r2SCAN run on Pt₃Be₂(21-32) in P-3m1, trigonal finished: E_surf = 2.32 J m-2
the study of adsorption in HSE06 (starting from r²SCAN's structures) run on ordered CuGa₀.₅Al₀.₅O₂(10-10) in P-3m1, trigonal finished: HSE06 adsorption energy of CO = -0.25 eV
r²SCAN+U run on CaCrF₅ in C2/c, monoclinic finished: maximum local moment m_max = 2.37 Bohr magnetons, net magnetization = 0.00 T, energy of the lowest non-ferromagnetic order relative to the ferromagnetic state = -2 meV per magnetic atom
r2SCAN run on Cu₂SiTeS₂(310) in Cmc2₁, orthorhombic finished: E_surf = 0.34 J m-2